DFT results

Task: estimate the r2SCAN+rVV10 result for Rb2Hg2PdCl8 (#12).
Answer: rms vibrational amplitude of Pd in the a direction at 298 K 0.128 Å, square root of the b-axis mean-square displacement of Pd at 298 K 0.120 Å, Pd c-axis RMS displacement at 298 K 0.131 Å, rms vibrational amplitude of Cl in the a direction at 298 K 0.148 Å, square root of the b-axis mean-square displacement of Cl at 298 K 0.190 Å and Cl c-axis RMS displacement at 298 K 0.166 Å

Q: What does r2SCAN+rVV10 give for Rb2Se2 (#189)?
A: The Rb c-axis RMS displacement at 298 K is 0.180 Å, the r.m.s. amplitude of thermal vibration of Rb transverse to the c-axis at T = 298 K is 0.158 Å, the Se c-axis RMS displacement at 298 K is 0.152 Å and the r.m.s. amplitude of thermal vibration of Se transverse to the c-axis at T = 298 K is 0.168 Å.

Q: What does r2SCAN give for CaLa2PtO6 (P21/c)?
A: The rms vibrational amplitude of Ca in the a direction at 298 K is 0.073 Å, the square root of the b-axis mean-square displacement of Ca at 298 K is 0.071 Å, the Ca c-axis RMS displacement at 298 K is 0.075 Å, the rms vibrational amplitude of La in the a direction at 298 K is 0.079 Å, the square root of the b-axis mean-square displacement of La at 298 K is 0.074 Å and the La c-axis RMS displacement at 298 K is 0.080 Å.

Task: estimate the r2SCAN result for Ca5Sn2P6 (#55).
Answer: rms vibrational amplitude of P in the a direction at 298 K 0.097 Å, square root of the b-axis mean-square displacement of P at 298 K 0.098 Å and P c-axis RMS displacement at 298 K 0.093 Å

Q: What does r2SCAN give for ErTi2Ga4 (#139)?
A: The Er c-axis RMS displacement at 298 K is 0.102 Å, the r.m.s. amplitude of thermal vibration of Er transverse to the c-axis at T = 298 K is 0.075 Å, the Ti c-axis RMS displacement at 298 K is 0.068 Å, the r.m.s. amplitude of thermal vibration of Ti transverse to the c-axis at T = 298 K is 0.076 Å, the Ga c-axis RMS displacement at 298 K is 0.115 Å and the r.m.s. amplitude of thermal vibration of Ga transverse to the c-axis at T = 298 K is 0.076 Å.

Q: What does r2SCAN give for ZnCO3 (#62)?
A: The rms vibrational amplitude of Zn in the a direction at 298 K is 0.090 Å, the square root of the b-axis mean-square displacement of Zn at 298 K is 0.082 Å, the Zn c-axis RMS displacement at 298 K is 0.092 Å, the rms vibrational amplitude of C in the a direction at 298 K is 0.080 Å, the square root of the b-axis mean-square displacement of C at 298 K is 0.075 Å and the C c-axis RMS displacement at 298 K is 0.077 Å.

Task: estimate the r2SCAN result for BaCaAlF7 (P2/c).
Answer: rms vibrational amplitude of Ba in the a direction at 298 K 0.099 Å, square root of the b-axis mean-square displacement of Ba at 298 K 0.100 Å, Ba c-axis RMS displacement at 298 K 0.086 Å, rms vibrational amplitude of Ca in the a direction at 298 K 0.084 Å, square root of the b-axis mean-square displacement of Ca at 298 K 0.085 Å and Ca c-axis RMS displacement at 298 K 0.087 Å

Q: What does r2SCAN+rVV10 give for Sr6TeSe3S2 (C2/m)?
A: The rms vibrational amplitude of Se in the a direction at 298 K is 0.096 Å, the square root of the b-axis mean-square displacement of Se at 298 K is 0.096 Å, the Se c-axis RMS displacement at 298 K is 0.096 Å, the rms vibrational amplitude of S in the a direction at 298 K is 0.097 Å, the square root of the b-axis mean-square displacement of S at 298 K is 0.099 Å and the S c-axis RMS displacement at 298 K is 0.100 Å.

Q: What does r2SCAN+U give for MnSeO4 (#62)?
A: The rms vibrational amplitude of O in the a direction at 298 K is 0.112 Å, the square root of the b-axis mean-square displacement of O at 298 K is 0.108 Å and the O c-axis RMS displacement at 298 K is 0.115 Å.

Q: What does r2SCAN+rVV10 give for BaMnSe2 (P21/c)?
A: The rms vibrational amplitude of Se in the a direction at 298 K is 0.125 Å, the square root of the b-axis mean-square displacement of Se at 298 K is 0.124 Å and the Se c-axis RMS displacement at 298 K is 0.121 Å.

Task: estimate the r2SCAN+rVV10 result for Ga2Te5 (#87).
Answer: Ga c-axis RMS displacement at 298 K 0.095 Å, r.m.s. amplitude of thermal vibration of Ga transverse to the c-axis at T = 298 K 0.122 Å, Te c-axis RMS displacement at 298 K 0.109 Å and r.m.s. amplitude of thermal vibration of Te transverse to the c-axis at T = 298 K 0.115 Å

Q: What does r2SCAN give for PbLa3VO8 (#63)?
A: The rms vibrational amplitude of Pb in the a direction at 298 K is 0.089 Å, the square root of the b-axis mean-square displacement of Pb at 298 K is 0.074 Å, the Pb c-axis RMS displacement at 298 K is 0.097 Å, the rms vibrational amplitude of La in the a direction at 298 K is 0.073 Å, the square root of the b-axis mean-square displacement of La at 298 K is 0.082 Å and the La c-axis RMS displacement at 298 K is 0.073 Å.

Task: estimate the r2SCAN result for CsNa2Be6(BO3)5 (#5).
Answer: rms vibrational amplitude of O in the a direction at 298 K 0.110 Å, square root of the b-axis mean-square displacement of O at 298 K 0.118 Å and O c-axis RMS displacement at 298 K 0.096 Å

Task: estimate the r2SCAN result for SrSiN2 (#14).
Answer: rms vibrational amplitude of Sr in the a direction at 298 K 0.092 Å, square root of the b-axis mean-square displacement of Sr at 298 K 0.086 Å, Sr c-axis RMS displacement at 298 K 0.092 Å, rms vibrational amplitude of Si in the a direction at 298 K 0.072 Å, square root of the b-axis mean-square displacement of Si at 298 K 0.070 Å and Si c-axis RMS displacement at 298 K 0.066 Å

Task: estimate the r2SCAN+U result for YCrIrO6 (P-31c).
Answer: Y c-axis RMS displacement at 298 K 0.065 Å, r.m.s. amplitude of thermal vibration of Y transverse to the c-axis at T = 298 K 0.078 Å, Cr c-axis RMS displacement at 298 K 0.071 Å, r.m.s. amplitude of thermal vibration of Cr transverse to the c-axis at T = 298 K 0.062 Å, Ir c-axis RMS displacement at 298 K 0.064 Å and r.m.s. amplitude of thermal vibration of Ir transverse to the c-axis at T = 298 K 0.055 Å

Q: What does r2SCAN give for SrSiF (R-3m)?
A: The Sr c-axis RMS displacement at 298 K is 0.084 Å, the r.m.s. amplitude of thermal vibration of Sr transverse to the c-axis at T = 298 K is 0.089 Å, the Si c-axis RMS displacement at 298 K is 0.080 Å, the r.m.s. amplitude of thermal vibration of Si transverse to the c-axis at T = 298 K is 0.084 Å, the F c-axis RMS displacement at 298 K is 0.100 Å and the r.m.s. amplitude of thermal vibration of F transverse to the c-axis at T = 298 K is 0.105 Å.

Task: estimate the r2SCAN result for Sc7BCl12 (#146).
Answer: Sc c-axis RMS displacement at 298 K 0.093 Å, r.m.s. amplitude of thermal vibration of Sc transverse to the c-axis at T = 298 K 0.094 Å, B c-axis RMS displacement at 298 K 0.090 Å, r.m.s. amplitude of thermal vibration of B transverse to the c-axis at T = 298 K 0.091 Å, Cl c-axis RMS displacement at 298 K 0.111 Å and r.m.s. amplitude of thermal vibration of Cl transverse to the c-axis at T = 298 K 0.112 Å

Q: What does r2SCAN+rVV10 give for K2Mg3Cl8 (#12)?
A: The rms vibrational amplitude of K in the a direction at 298 K is 0.138 Å, the square root of the b-axis mean-square displacement of K at 298 K is 0.170 Å, the K c-axis RMS displacement at 298 K is 0.162 Å, the rms vibrational amplitude of Mg in the a direction at 298 K is 0.141 Å, the square root of the b-axis mean-square displacement of Mg at 298 K is 0.127 Å and the Mg c-axis RMS displacement at 298 K is 0.124 Å.

Task: estimate the r2SCAN result for ScGaO3 (#15).
Answer: rms vibrational amplitude of O in the a direction at 298 K 0.079 Å, square root of the b-axis mean-square displacement of O at 298 K 0.077 Å and O c-axis RMS displacement at 298 K 0.072 Å

Q: What does r2SCAN give for BaSrZnN2 (I4mm)?
A: The Ba c-axis RMS displacement at 298 K is 0.099 Å, the r.m.s. amplitude of thermal vibration of Ba transverse to the c-axis at T = 298 K is 0.090 Å, the Sr c-axis RMS displacement at 298 K is 0.094 Å, the r.m.s. amplitude of thermal vibration of Sr transverse to the c-axis at T = 298 K is 0.109 Å, the Zn c-axis RMS displacement at 298 K is 0.092 Å and the r.m.s. amplitude of thermal vibration of Zn transverse to the c-axis at T = 298 K is 0.101 Å.

Task: estimate the r2SCAN+rVV10 result for I-phase Cu2MoS4.
Answer: Cu c-axis RMS displacement at 298 K 0.150 Å, r.m.s. amplitude of thermal vibration of Cu transverse to the c-axis at T = 298 K 0.106 Å, Mo c-axis RMS displacement at 298 K 0.111 Å, r.m.s. amplitude of thermal vibration of Mo transverse to the c-axis at T = 298 K 0.077 Å, S c-axis RMS displacement at 298 K 0.128 Å and r.m.s. amplitude of thermal vibration of S transverse to the c-axis at T = 298 K 0.107 Å

Q: What does r2SCAN give for ZnMnAlS4 (#74)?
A: The rms vibrational amplitude of Zn in the a direction at 298 K is 0.102 Å, the square root of the b-axis mean-square displacement of Zn at 298 K is 0.094 Å, the Zn c-axis RMS displacement at 298 K is 0.095 Å, the rms vibrational amplitude of Mn in the a direction at 298 K is 0.090 Å, the square root of the b-axis mean-square displacement of Mn at 298 K is 0.093 Å and the Mn c-axis RMS displacement at 298 K is 0.082 Å.

Task: estimate the r2SCAN+U result for BiMnSbO6 (#163).
Answer: O c-axis RMS displacement at 298 K 0.087 Å and r.m.s. amplitude of thermal vibration of O transverse to the c-axis at T = 298 K 0.079 Å

Task: estimate the r2SCAN+U result for MgCrBO4 (#62).
Answer: rms vibrational amplitude of B in the a direction at 298 K 0.065 Å, square root of the b-axis mean-square displacement of B at 298 K 0.062 Å, B c-axis RMS displacement at 298 K 0.055 Å, rms vibrational amplitude of O in the a direction at 298 K 0.066 Å, square root of the b-axis mean-square displacement of O at 298 K 0.062 Å and O c-axis RMS displacement at 298 K 0.060 Å

Task: estimate the r2SCAN result for diaspore (AlO(OH)).
Answer: rms vibrational amplitude of Al in the a direction at 298 K 0.057 Å, square root of the b-axis mean-square displacement of Al at 298 K 0.053 Å, Al c-axis RMS displacement at 298 K 0.060 Å, rms vibrational amplitude of O in the a direction at 298 K 0.063 Å, square root of the b-axis mean-square displacement of O at 298 K 0.062 Å and O c-axis RMS displacement at 298 K 0.062 Å

Task: estimate the r2SCAN result for Cu4O(PO4)2 (Pnma).
Answer: rms vibrational amplitude of Cu in the a direction at 298 K 0.069 Å, square root of the b-axis mean-square displacement of Cu at 298 K 0.100 Å, Cu c-axis RMS displacement at 298 K 0.106 Å, rms vibrational amplitude of P in the a direction at 298 K 0.059 Å, square root of the b-axis mean-square displacement of P at 298 K 0.073 Å and P c-axis RMS displacement at 298 K 0.081 Å

Task: estimate the r2SCAN+U result for Ca2MnZrO6 (P21/c).
Answer: rms vibrational amplitude of Zr in the a direction at 298 K 0.056 Å, square root of the b-axis mean-square displacement of Zr at 298 K 0.055 Å, Zr c-axis RMS displacement at 298 K 0.057 Å, rms vibrational amplitude of O in the a direction at 298 K 0.076 Å, square root of the b-axis mean-square displacement of O at 298 K 0.077 Å and O c-axis RMS displacement at 298 K 0.078 Å

Q: What does r2SCAN give for YPt2B (#180)?
A: The Y c-axis RMS displacement at 298 K is 0.077 Å, the r.m.s. amplitude of thermal vibration of Y transverse to the c-axis at T = 298 K is 0.075 Å, the Pt c-axis RMS displacement at 298 K is 0.077 Å, the r.m.s. amplitude of thermal vibration of Pt transverse to the c-axis at T = 298 K is 0.078 Å, the B c-axis RMS displacement at 298 K is 0.084 Å and the r.m.s. amplitude of thermal vibration of B transverse to the c-axis at T = 298 K is 0.084 Å.

Q: What does r2SCAN give for Ta4AlC3 (P63/mmc)?
A: The Ta c-axis RMS displacement at 298 K is 0.049 Å, the r.m.s. amplitude of thermal vibration of Ta transverse to the c-axis at T = 298 K is 0.048 Å, the Al c-axis RMS displacement at 298 K is 0.058 Å, the r.m.s. amplitude of thermal vibration of Al transverse to the c-axis at T = 298 K is 0.092 Å, the C c-axis RMS displacement at 298 K is 0.058 Å and the r.m.s. amplitude of thermal vibration of C transverse to the c-axis at T = 298 K is 0.056 Å.

Task: estimate the r2SCAN+U result for Cs3MnO3 (#2).
Answer: rms vibrational amplitude of O in the a direction at 298 K 0.126 Å, square root of the b-axis mean-square displacement of O at 298 K 0.153 Å and O c-axis RMS displacement at 298 K 0.148 Å

Q: What does r2SCAN give for FePd5 (#65)?
A: The rms vibrational amplitude of Fe in the a direction at 298 K is 0.081 Å, the square root of the b-axis mean-square displacement of Fe at 298 K is 0.084 Å, the Fe c-axis RMS displacement at 298 K is 0.084 Å, the rms vibrational amplitude of Pd in the a direction at 298 K is 0.074 Å, the square root of the b-axis mean-square displacement of Pd at 298 K is 0.074 Å and the Pd c-axis RMS displacement at 298 K is 0.074 Å.

Q: What does r2SCAN give for EuGaSn (#194)?
A: The Eu c-axis RMS displacement at 298 K is 0.104 Å, the r.m.s. amplitude of thermal vibration of Eu transverse to the c-axis at T = 298 K is 0.108 Å, the Ga c-axis RMS displacement at 298 K is 0.141 Å, the r.m.s. amplitude of thermal vibration of Ga transverse to the c-axis at T = 298 K is 0.094 Å, the Sn c-axis RMS displacement at 298 K is 0.108 Å and the r.m.s. amplitude of thermal vibration of Sn transverse to the c-axis at T = 298 K is 0.095 Å.